First-principles data

Al3YIn4N8 (Cm)
functional: PBE
density: 5.466 g/cm³
mean distance to the nearest neighbour: 2.012 Å
lattice constant a: 22.60 Å
lattice constant b: 3.418 Å
lattice constant c: 6.024 Å
β of the conventional cell: 104.5 °